Calculated properties

A Ge-on-N substitution (Ge_N) (next to 1 Al and 3 Ga) in ordered Ga2.5Al0.5N2P (space group P3) (1 out of 12) was studied in r2SCAN+D3(BJ), where its total spin moment per cell equals 1 μB and its largest atomic spin magnetic moment equals 0.191 μB.
A F-on-O substitution (F_O) (3-fold site) in ordered Hf0.75Ti0.25O2 (space group P-43m) (1 out of 16) was studied in TM, where its total spin moment per cell equals 1 μB and its largest atomic spin magnetic moment equals 0.462 μB.
Within DFT-r2SCAN, the neutral O vacancy (Vac_O) in VGeO4 (space group I-4) (supercell of 30 atoms) is found to have a total spin moment per cell of 5 μB and a largest atomic spin magnetic moment of 1.237 μB.
P substituting for O (3-fold site) in fergusonite LuNbO4 (space group C2/c) (1 in 16) was studied in DFT-PBEsol, where its total spin moment per cell equals 1 μB and its largest atomic spin magnetic moment equals 0.342 μB.